Q: What does DFT-HSE06 give for orthorhombic Sr₂CaSe₃ (strontium calcium selenide) (Cmcm)?
A: The calculated band gap is 2.63 eV.

Q: What does DFT-PBEsol give for substitutional zinc on the silver site (site 3 of 3) in trigonal PdNi₂Ag₃In₉ intermetallic (P3m1) (on 1 of 9 sublattice sites)?
A: The density of states within about 0.4 eV of the Fermi level is 0.318 states/eV per atom.

Q: What does DFT-HSE06 give for Mn substituting for Ru (13-fold site) in MoRu3Si2 (P4/mmm) (1 in 12) (remark: doubtful: the cell isn't fully relaxed)?
A: The density of states within about 0.4 eV of the Fermi level is 0.303 states/eV per atom.

Task: estimate the DFT-HSE06 result for the (010) surface of Co4Al5Si (C2/m) (7.9 Å film) (remark: doubtful: it includes the strain energy of another functional's geometry).
Answer: surface energy 1.99 J/m2

Task: estimate the BEEF-vdW result for tetragonal VTl₂F₄ (vanadium thallium fluoride) (I4/mmm).
Answer: density of states within about 0.4 eV of the Fermi level 0.439 states/eV per atom, spin polarisation near the Fermi level 74.29 % and largest spin moment on one atom 2.495 μB

Q: What does MACE-MPA-0 (machine-learned potential) give for substitutional tellurium on the selenium site (site 1 of 2) in rhombohedral Pd₃Se₄ (palladium selenide) (R-3m) (on 1 of 16 sublattice sites) (remark: doubtful: it includes the strain energy of another functional's geometry)?
A: The substitution energy is -0.14 eV.

Q: What does DFT-HSE06 give for substitutional tungsten on the scandium site in L21 Cu₂GaSc (on 1 of 8 sublattice sites)?
A: The substitution energy is 3.07 eV.

Task: estimate the DFT-HSE06 result for a neutral vacant indium site in cubic RhPdCuIn intermetallic (F-43m) (simulation box of 32 atoms).
Answer: density of states within about 0.4 eV of the Fermi level 0.399 states/eV per atom